First-principles data

Task: estimate the LDA result for a (010) slab of TiSi (titanium silicide) (~9 Å thick, outermost Si replaced by C).
Answer: theoretical VBM–CBM gap 0.00 eV

Q: What does rev-vdW-DF2 give for tetragonal ZrGeO4 (space group I41/a, no. 88)?
A: The theoretical VBM–CBM gap is 3.73 eV.

Task: estimate the optB86b-vdW result for a nanosheet of monoclinic HfTaSe4 (hafnium tantalum selenide) (space group P2/m, no. 10) (2 ML).
Answer: theoretical VBM–CBM gap 0.00 eV

Q: What does PBEsol give for a nanosheet of GaAlSeS?
A: The theoretical VBM–CBM gap is 1.85 eV.

Task: estimate the PBE result for the MnP-type NiSi (100) surface (film thickness 5.2 Å).
Answer: theoretical VBM–CBM gap 0.00 eV
As measured, bulk NiSi (Pnma) has a band gap of 0 eV (metallic, no gap).

Task: estimate the PBE0@PBE result for Cs2AlGaS4 (space group C2).
Answer: theoretical VBM–CBM gap 5.05 eV

Q: What does WC give for the (11-20) facet of trigonal InGaAlP3 (indium gallium aluminum phosphide) (space group P3m1, no. 156) (film thickness 7.9 Å)?
A: The theoretical VBM–CBM gap is 1.32 eV.

Task: estimate the PBEsol result for the (11-20) surface of BAlAsSb (space group R3m) (3.8 Å film).
Answer: theoretical VBM–CBM gap 1.25 eV